First-principles data

formula  symmetry  system  method  remark  ¹⁸¹Ta isotropic hyperfine constant a [MHz]
ordered Hf0.5Zr0.5O2  Pc, #7  La_Zr–Ta_Hf complex, polar orthorhombic phase, Hf and Zr in alternate (001) planes, charge +1, spin 1/2, about C1 symmetry, nucleus: Ta with 7 O at 1.93 to 2.24 Å, part of the defect, 5.12 Å from the atom with the most spin  DD-PBE0 on HSE06 geometries  transition-metal guests' couplings missed their lab check; a lower, rearranged state exists; the PAW potential made test molecules' isotropic parts too large; the isotropic part lacks core polarization  -1.34
m-ZrO2  -  Hf_Zr–Ta_Zr complex, charge 0, spin 1/2, about C1 symmetry, nucleus: Ta with 7 O at 2.01 to 2.24 Å, part of the defect and with the most spin  PBEsol on HSE06 geometries  transition-metal guests' couplings missed their lab check; much of the isotropic part may be the PAW potential's error; the PAW potential made test molecules' isotropic parts too large; the orbital term is left out, and may be large; the isotropic part lacks core polarization  -217
α-Al2O3  R-3c, #167  Ta_Al center, charge -1, spin 3/2, about C3 symmetry, nucleus: Ta with 6 O at 2.11 to 2.16 Å, part of the defect and with the most spin  DFT-HSE06  transition-metal guests' couplings missed their lab check; much of the isotropic part may be the PAW potential's error; the PAW potential made test molecules' isotropic parts too large; the orbital term is left out, and may be large; the isotropic part lacks core polarization; in a test radical the isotropic part was over 25% off the all-electron value  -443
monoclinic HfO2  -  Ta_Hf–H_i complex, charge -1, spin 1/2, about C1 symmetry, nucleus: Ta with 1 H at 1.79 Å and 7 O at 2.07 to 2.31 Å, part of the defect and with the most spin  DD-PBE0 on HSE06 geometries  transition-metal guests' couplings missed their lab check; much of the isotropic part may be the PAW potential's error; the PAW potential made test molecules' isotropic parts too large; the orbital term is left out, and may be large; the isotropic part lacks core polarization  -599